Compound  Case  Theory  Remark  Energy of the segregated solute minus that at its most stable site in bulk Ir [eV]
diffusion of In along the fcc Ir Σ5 (210)[001] symmetric tilt GB  -  PBEsol  the same calculation in r2SCAN missed its lab check  -1.18
O diffusion along the coincidence interface of Ir(111) with Si-terminated 3C-SiC(111)  4:3 lattice match, 30° rotation, strains of 1.9% and 1.9% in SiC  RPBE  the same calculation in r2SCAN missed its lab check; an idealized interface  -2.37